Computed values

Q: What does binary-encounter-Bethe (BEB) theory on Hartree-Fock orbitals with an ωB97M-V threshold give for gaseous SiCl2(NMe3) (name: dichloro(trimethylamine)silicon) (remark: not checked against measurements)?
A: The ionization rate constant Kiz for Maxwellian electrons at Te = 2 eV is 7.3e-16 m³/s, the ionization rate constant Kiz for Maxwellian electrons at Te = 3 eV is 4.8e-15 m³/s, the ionization rate constant Kiz for Maxwellian electrons at Te = 5 eV is 2.8e-14 m³/s and the ionization rate constant Kiz for Maxwellian electrons at Te = 10 eV is 1.4e-13 m³/s.